Simulation summary

crystal	symmetry	system	method	remark	result	experiment
Eu-Hg-Pb compound EuHgPb	P6$_3$mc, No. 186	(10$\bar{1}$0)-oriented surface, film thickness 4.3 Å	DFT (r2SCAN)	-	work function 3.74 eV	-
SrPdCuAsSb	Cmme	-	DFT (LDA)	-	density of states within about 0.4 eV of the Fermi level 0.433 states/eV per atom	-
L12 Fe$_3$Pt	-	$\mathrm{Li_{Fe}}$ center, sublattice concentration 1/24	DFT (PBEsol)	-	substitution energy -0.02 eV	-
Mg-Hf-Zn compound MgHfZn$_2$	Fm$\bar{3}$m, No. 225	-	hybrid DFT (HSE06)	-	density of states within about 0.4 eV of the Fermi level 0.267 states/eV per atom	-
PbCd$_3$Se$_2$Te$_2$	Cm, No. 8	$\mathrm{Cl_{Se}}$ center (4-fold site), sublattice concentration 1/8	r²SCAN+rVV10	-	substitution energy 0.16 eV	-
W-Ir-Rh compound WIrRh	P2$_1$/m, No. 11	(0 1 0)-oriented surface, film thickness 4.3 Å	DFT (r2SCAN)	-	calculated band gap 0.00 eV	-
lanthanum selenide (La$_2$Se$_3$)	P2$_1$/m, No. 11	(1 0 0)-oriented surface, film thickness 8.2 Å	DFT (LDA)	-	calculated smallest direct gap 1.416 eV	bulk La2Se3 (I-43d): band gap 2.3 eV
RbKBrI	P4/mmm	neutral Br vacancy, 32-atom cell, from the pure elements	AM05	doubtful: it includes the strain energy of another functional's geometry	formation energy 4.67 eV	-
Ba$_3$In$_2$O$_4$S$_2$	I4/mmm, No. 139	(1 0 1)-oriented surface, film thickness 12.7 Å	r²SCAN+D3(BJ)-ATM	-	electron affinity 3.93 eV	-
GaAl$_2$BN$_4$	I$\bar{4}$, No. 82	-	DFT (PBEsol)	without LO-TO splitting	highest zone-center phonon 785 cm⁻¹	-
barium nickel oxide (Ba$_3$NiO$_4$)	R$\bar{3}$c, No. 167	$\mathrm{Lu_{Ba}}$ center, sublattice concentration 1/12	vdW-DF2	doubtful: it includes the strain energy of another functional's geometry	substitution energy -0.44 eV	-
In$_3$Al$_2$NP$_4$	Cm, No. 8	$\mathrm{In_{i}}^{0}$ center, supercell of 30 atoms	r²SCANh	doubtful: a hybrid seldom loses a moment, so this one has probably kept a false state from its start	net spin moment of the cell 0.000 μB; largest spin moment on one atom 0.000 μB	-